Relaxed structures from a DFT study of an ordered monolayer of the sulfonic acid C18H38O3S (R-SO3H → RSO3* + H*, R = octadecyl, H* on a surface anion) on bare rutile TiO2(110)

They can include metastable forms, forms that only their symmetry keeps from distorting, and reference structures, such as a clean host or a free molecule. Many lattices were held, and may come from another functional. Learned potentials proposed many of the starting structures, and made any amorphous part.

A slab (36 C, 82 H, 45 O, 2 S and 18 Ti atoms), relaxed in rev-vdW-DF2 with the first 27 atoms held:
183
Lattice="-8.5913 1.7433 0 1.4492 -6.9734 0 0 0 54" pbc="T T F"
H -6.449 -4.726 1
H -4.068 -2.983 1
H -1.687 -1.239 1
H -3.322 -5.462 1.433
H -0.941 -3.719 1.433
O -4.658 -3.648 1.391
O -2.277 -1.905 1.391
H -7.152 -0.232 1.433
O -8.488 1.582 1.391
O -0.466 -4.358 2.001
O -6.676 -0.872 2.001
O -4.296 0.872 2.001
O -5.202 -5.382 3.27
Ti -1.656 -5.23 3.27
O -2.821 -3.639 3.27
Ti -4.761 -3.487 3.27
Ti 0.725 -3.487 3.27
O -6.701 -3.335 3.27
O -0.441 -1.895 3.27
Ti -2.381 -1.743 3.27
O -4.321 -1.591 3.27
Ti -5.486 0 3.27
Ti 0 0 3.27
O -1.94 0.152 3.27
O -0.466 -4.358 4.538
O -6.676 -0.872 4.538
O -4.296 0.872 4.538
O -4.74 -3.499 5.315
O -2.361 -1.757 5.307
O -8.566 1.732 5.304
O -0.899 -6.268 6.547
O -7.103 -2.775 6.536
O -4.713 -1.029 6.538
Ti -1.164 -0.872 6.506
Ti -2.827 -6.1 6.581
Ti -5.91 -4.365 6.578
Ti -0.447 -4.365 6.617
O -2.387 -4.219 6.551
Ti -3.565 -2.624 6.56
O -0.002 -2.471 6.568
Ti -6.659 -0.893 6.579
O -6.228 1.012 6.555
O 1.44 -6.955 7.847
O -4.742 -3.488 7.884
O -2.36 -1.781 7.864
O -2.851 -6.098 8.543
O -0.441 -4.382 8.546
O -6.615 -0.901 8.538
Ti -5.478 0.01 9.728
O -5.206 -5.41 9.842
Ti -7.122 -5.216 9.768
O -6.671 -3.334 9.84
O -0.373 -1.898 9.762
Ti -2.332 -1.774 9.763
O -1.981 0.108 9.778
Ti -1.573 -5.209 9.933
O -2.808 -3.67 9.885
Ti -4.734 -3.481 9.886
Ti 0.704 -3.52 9.943
O -4.279 -1.613 9.927
O -0.432 -4.378 11.088
O -6.65 -0.851 11.132
O -4.277 0.824 11.157
O -0.297 0.018 11.749
O -4.822 -3.641 11.867
O -1.971 -1.789 11.875
H -6.122 -1.152 11.95
H -3.937 0.364 11.96
S -1.247 -0.724 12.656
O -5.082 -1.54 13.087
H -7.846 -0.046 13.085
S -5.13 -3.015 13.215
O -2.174 0.137 13.358
H -2.869 -3.426 13.579
O -6.356 -3.52 13.792
C -0.056 -1.457 13.765
H -4.046 -5.668 13.912
H -0.703 -3.482 14.111
C -3.755 -3.539 14.221
H -8.284 1.179 14.302
C -0.461 -2.582 14.702
C -3.925 -4.962 14.754
H -1.814 -5.367 14.978
H -3.699 -2.8 15.039
H -6.94 -1.175 14.99
H -1.347 -2.311 15.302
H -4.85 -5.014 15.356
H -4.505 -0.526 15.469
C -2.72 -5.371 15.606
C -7.852 -1.138 15.613
H 0.432 -5.008 15.652
H -7.712 -0.295 16.318
C -4.312 0.226 16.258
H -2.56 -4.61 16.396
C 0.629 -4.197 16.376
H -5.831 -2.754 16.447
H -2.197 -0.196 16.361
H -5.197 0.215 16.924
H -6.932 -4.927 17.082
H -0.234 -4.171 17.068
C -6.686 -2.782 17.149
H -3.401 -2.308 17.096
C -3.062 -0.162 17.052
H -1.381 -6.332 17.779
C -6.727 -4.143 17.839
C -3.167 -1.489 17.805
H -4.589 -4.482 17.881
H -6.487 -1.992 17.9
H -1.036 -1.864 17.874
H 1.008 -5.92 18.541
H -4.025 -1.453 18.504
C -5.441 -4.484 18.589
H -2.186 -3.989 18.605
C -1.893 -1.843 18.575
H -7.158 0.341 18.584
H -5.222 -3.682 19.321
C -1.964 -3.175 19.323
H -1.667 -1.031 19.295
C -6.945 1.146 19.315
H 0.174 -3.51 19.382
H -4.809 0.803 19.372
H -2.818 -3.159 20.027
H -7.801 1.145 20.018
H -0.952 -5.66 20.078
C -0.681 -3.513 20.085
H -5.943 -1.335 20.091
C -5.664 0.811 20.076
H -3.997 -5.353 20.801
C -0.734 -4.857 20.811
H -0.467 -2.709 20.817
C -5.727 -0.525 20.815
H -7.186 -3.449 20.856
H -3.59 -0.862 20.88
H -1.586 -4.862 21.518
H -6.584 -0.517 21.517
C 0.553 -5.197 21.563
H -4.72 -3.007 21.589
C -4.447 -0.859 21.58
H -1.158 -0.373 21.558
C 0.503 -6.541 22.29
H -5.95 -5.135 22.344
H 0.771 -4.394 22.296
C -4.506 -2.198 22.316
H -4.234 -0.051 22.308
H -2.369 -2.533 22.374
H -0.353 -6.546 22.993
C -6.804 -5.129 23.05
H -5.363 -2.194 23.017
H -3.496 -4.675 23.097
C -3.224 -2.528 23.078
H 0.072 -2.047 23.072
H -6.587 -4.316 23.771
C -3.278 -3.863 23.82
H -3.009 -1.716 23.8
C -8.307 0.51 23.794
H -1.141 -4.197 23.868
H -6.169 0.177 23.856
H -4.129 -3.856 24.527
H -0.571 -1.227 24.496
C -1.992 -4.192 24.577
H -7.308 -1.962 24.595
C -7.025 0.185 24.56
H -3.727 0.636 24.604
H 0.09 -5.876 25.32
C -2.041 -5.526 25.32
H -1.775 -3.381 25.299
H -4.944 -1.494 25.321
C -7.076 -1.147 25.309
H -6.813 0.999 25.28
H -2.878 -5.512 26.044
C -5.778 -1.477 26.047
H -7.917 -1.131 26.028
C -0.74 -5.861 26.05
H -6.05 -3.644 26.123
H -2.464 -1.054 26.117
H -0.502 -5.046 26.758
C -5.824 -2.805 26.803
H -5.545 -0.659 26.752
C -2.235 -0.219 26.8
H -4.862 -3.022 27.296
H -1.271 -0.441 27.287
H -6.606 -2.794 27.581
H -3.013 -0.211 27.581

A slab (18 C, 42 H, 29 O, 1 S and 12 Ti atoms), relaxed in rev-vdW-DF2 with the first 18 atoms held:
102
Lattice="4.7614 3.4867 0 -3.8299 5.23 0 0 0 54" pbc="T T F"
H -3.136 5.734 1
H -0.756 7.477 1
H -0.01 4.998 1.433
H 2.371 6.741 1.433
O -1.346 6.812 1.391
O 1.035 8.555 1.391
O -1.915 2.615 2.001
O 0.466 4.358 2.001
Ti 0 0 3.27
Ti 2.381 1.743 3.27
O 0.441 1.895 3.27
Ti -0.725 3.487 3.27
O 2.821 3.639 3.27
O -1.89 5.078 3.27
Ti 1.656 5.23 3.27
O 0.491 6.821 3.27
O -1.915 2.615 4.538
O 0.466 4.358 4.538
O -3.797 5.216 5.315
O -1.427 6.949 5.315
O 2.418 4.184 6.528
Ti 0.488 4.345 6.55
Ti -2.611 6.085 6.548
Ti -0.231 7.828 6.538
O 0.056 2.454 6.551
O -1.456 4.496 6.589
O 0.928 6.242 6.568
Ti -1.89 2.586 6.682
O 4.752 3.49 7.868
O -1.417 6.969 7.878
O 0.525 4.349 8.542
O 2.885 6.02 8.56
O 0.481 1.877 9.837
Ti -0.637 3.49 9.818
O -1.874 5.025 9.754
Ti -3.808 5.228 9.782
Ti -1.385 6.913 9.797
O 0.536 6.811 9.896
O 2.854 3.594 9.959
Ti 1.636 5.147 9.967
O 0.456 4.327 11.071
O -1.884 2.634 11.192
O -1.507 6.656 11.844
H -2.207 3.178 11.943
O -3.603 5.33 11.866
S -2.516 5.949 12.707
H 0.085 2.669 12.841
C 0.552 2.041 13.616
O -1.927 4.968 13.592
H 2.467 3.027 13.862
H 0.686 4.745 13.887
H -0.24 1.576 14.226
C 1.548 2.853 14.451
C 0.906 4.194 14.82
H 0.924 6.939 15.031
H -0.08 4.014 15.287
H 2.741 5.246 15.303
H 1.84 2.285 15.352
C 1.742 5.072 15.746
C 1.071 6.423 16
H 0.093 0.466 16.197
H 0.056 6.249 16.412
H -1.899 4.024 16.527
H 1.92 4.553 16.708
C 1.852 7.335 16.943
C -3.596 5.192 17.173
H 0.159 2.741 17.368
H 3.976 3.279 17.573
H -1.814 6.296 17.712
H 2.003 6.825 17.915
C 0.999 0.89 18.115
C 0.304 2.231 18.341
H 0.227 5.013 18.552
H -0.715 2.053 18.738
H 2.08 3.339 18.894
H -2.683 5.614 19.089
C 1.061 3.157 19.291
C 0.362 4.496 19.521
H 0.294 7.276 19.752
H -0.66 4.312 19.907
H 2.134 5.594 20.104
H 1.208 2.646 20.263
C 1.11 5.412 20.488
C 0.413 6.751 20.72
H -0.55 0.807 20.922
H -0.615 6.568 21.09
H -2.573 4.332 21.349
H 1.241 4.894 21.457
C 1.15 7.66 21.703
C 4.303 3.784 21.901
H -0.491 3.058 22.052
H 3.265 3.625 22.253
H 1.314 1.367 22.538
H 1.24 7.146 22.68
C 0.271 1.216 22.882
C -0.41 2.577 23.044
H -1.449 2.422 23.389
H 1.355 3.691 23.685
H 0.345 0.72 23.869
C 0.316 3.511 24.011
H -0.186 4.49 24.081
H 0.358 3.081 25.024

A slab (18 C, 42 H, 29 O, 1 S and 12 Ti atoms), relaxed in rev-vdW-DF2 with the first 18 atoms held:
102
Lattice="-6.2106 3.4867 0 -4.7614 -3.4867 0 0 0 54" pbc="T T F"
H -10.278 0.504 1
H -7.898 2.247 1
H -7.152 -0.232 1.433
H -4.771 1.511 1.433
O -8.488 1.582 1.391
O -6.107 3.325 1.391
O -6.676 -0.872 2.001
O -4.296 0.872 2.001
Ti -2.381 -1.743 3.27
O -4.321 -1.591 3.27
O -9.032 -0.152 3.27
Ti -5.486 0 3.27
Ti 0 0 3.27
O -1.94 0.152 3.27
O -6.651 1.591 3.27
Ti -3.105 1.743 3.27
O -6.676 -0.872 4.538
O -4.296 0.872 4.538
O -8.559 1.724 5.316
O -6.182 3.464 5.316
O -4.72 -1.046 6.535
Ti -6.652 -0.891 6.549
O -2.326 0.705 6.537
Ti -9.748 0.855 6.537
Ti -7.372 2.598 6.549
O -8.594 -0.733 6.577
O -6.219 1.009 6.58
Ti -4.27 0.847 6.678
O -2.378 -1.739 7.88
O -10.946 -0.006 7.874
O -6.637 -0.913 8.535
O -4.243 0.812 8.552
O -6.621 1.542 9.775
Ti -8.578 1.74 9.803
Ti -6.142 3.415 9.778
Ti -7.767 -1.753 9.877
O -4.279 -1.633 9.944
O -8.995 -0.168 9.879
Ti -5.51 -0.082 9.899
O -1.896 0.136 9.853
O -6.656 -0.894 11.067
O -4.292 0.886 11.18
O -6.217 3.138 11.846
O -2.169 -1.574 11.883
H -4.725 1.452 11.858
S -7.263 2.473 12.717
H -6.732 -2.376 12.918
O -6.668 1.493 13.593
C -1.712 0.34 13.663
H -5.363 -0.621 13.941
H -2.636 -0.027 14.136
H -4.411 -2.85 14.302
C -5.43 -2.641 14.675
C -5.573 -1.135 14.896
H -6.622 -0.882 15.136
H -4.426 1.376 15.104
H -0.776 0.287 15.622
H -3.615 -0.921 15.813
C -4.657 -0.586 15.992
C -4.708 0.941 16.082
H -5.757 1.257 16.24
H -8.424 0.014 16.26
H -4.94 -1.026 16.969
H -2.77 1.251 17.01
C -8.691 -0.418 17.245
C -3.826 1.543 17.175
H -9.748 -0.134 17.421
H -7.648 2.165 17.42
H -6.757 -0.075 18.157
H -4.105 1.112 18.158
C -7.813 0.208 18.329
C -7.924 1.731 18.403
H -5.422 -2.66 18.605
H -2.77 -1.47 18.572
H -8.083 -0.225 19.313
H -5.992 2.061 19.324
C -7.048 2.348 19.494
C -0.941 0.384 19.582
H -1.997 0.673 19.749
H -4.639 -0.536 19.79
H -9.984 0.694 20.511
H -7.324 1.908 20.473
C -4.827 -2.499 20.68
C -4.923 -0.976 20.767
H -5.978 -0.682 20.932
H -3.857 1.588 20.952
H -5.11 -2.942 21.656
H -2.994 -0.654 21.702
C -4.05 -0.363 21.864
C -4.154 1.161 21.931
H -7.883 0.24 22.084
H -5.213 1.45 22.075
H -4.335 -0.796 22.844
H -7.005 -1.98 22.894
C -3.304 1.795 23.033
C -8.176 -0.166 23.071
H -9.236 0.117 23.21
H -6.259 0.226 24.039
H -3.606 1.381 24.015
H -7.412 1.579 24.146
C -7.325 0.48 24.163
H -7.635 0.135 25.163

A slab (18 C, 42 H, 29 O, 1 S and 12 Ti atoms), relaxed in rev-vdW-DF2 with the first 18 atoms held:
102
Lattice="4.7614 3.4867 0 -3.8299 5.23 0 0 0 54" pbc="T T F"
H -3.136 5.734 1
H -0.756 7.477 1
H -0.01 4.998 1.433
H 2.371 6.741 1.433
O -1.346 6.812 1.391
O 1.035 8.555 1.391
O -1.915 2.615 2.001
O 0.466 4.358 2.001
Ti 0 0 3.27
Ti 2.381 1.743 3.27
O 0.441 1.895 3.27
Ti -0.725 3.487 3.27
O 2.821 3.639 3.27
O -1.89 5.078 3.27
Ti 1.656 5.23 3.27
O 0.491 6.821 3.27
O -1.915 2.615 4.538
O 0.466 4.358 4.538
O -3.815 5.217 5.313
O -1.421 6.967 5.314
O 0.046 2.456 6.54
Ti -2.614 6.094 6.532
Ti -0.235 7.837 6.545
O 2.415 4.191 6.563
Ti 0.477 4.346 6.558
O -1.46 4.504 6.557
O 0.917 6.245 6.581
Ti -1.895 2.603 6.686
O -3.804 5.238 7.861
O -1.446 6.96 7.878
O 0.45 4.328 8.545
O -1.866 2.601 8.562
O 2.84 3.635 9.799
Ti -3.809 5.233 9.766
Ti 1.625 5.166 9.827
O 0.518 6.811 9.79
Ti -1.413 6.955 9.791
O 0.467 1.878 9.937
O -1.875 5.078 9.914
Ti -0.65 3.511 9.978
O 0.508 4.366 11.077
O 2.819 6.089 11.192
O 0.792 8.591 11.813
O -1.199 7.116 11.903
H 2.365 6.473 11.977
S -0.064 7.71 12.678
H 2.186 4.078 13.303
O 0.754 6.722 13.362
H -0.319 1.695 13.459
C 3.025 3.612 13.847
C -0.729 1.168 14.337
H -0.159 3.839 14.613
H 2.62 2.983 14.658
H 0.123 0.668 14.835
H 2.446 6.041 14.826
C -1.381 2.183 15.281
C -0.466 3.374 15.571
H 0.139 6.069 15.811
H -2.04 4.802 15.942
H 0.466 3.022 16.058
H 3.091 5.176 16.228
C -1.126 4.435 16.45
C -0.209 5.618 16.76
H 0.416 8.319 17.014
H 2.054 1.838 17.115
H 0.702 5.25 17.271
H -1.471 3.974 17.396
C -0.87 6.688 17.628
C 0.055 7.86 17.955
H -0.238 1.84 18.212
H 2.322 4.083 18.316
H 0.962 7.479 18.465
H -1.231 6.231 18.57
C 3.229 3.701 18.825
C -0.606 1.385 19.153
H 0.009 4.098 19.398
H 2.588 6.323 19.492
H 0.295 1.005 19.673
H 2.87 3.241 19.767
C -1.27 2.461 20.011
C -0.349 3.636 20.339
H 0.245 6.355 20.595
H -1.926 5.072 20.696
H 0.558 3.26 20.851
H 3.126 5.493 20.952
C -1.015 4.702 21.208
C -0.103 5.884 21.535
H 4.329 3.357 21.83
H 2.144 2.078 21.903
H 0.809 5.513 22.041
H -1.368 4.239 22.15
C -0.776 6.936 22.414
C 0.126 8.121 22.762
H -0.225 2.139 23.042
H 2.358 4.309 23.072
H -1.131 6.459 23.348
H 1.024 7.755 23.297
C 3.255 3.952 23.612
C -0.607 1.652 23.955
H 0.268 1.329 24.544
H -1.144 2.414 24.543
H 2.88 3.485 24.542
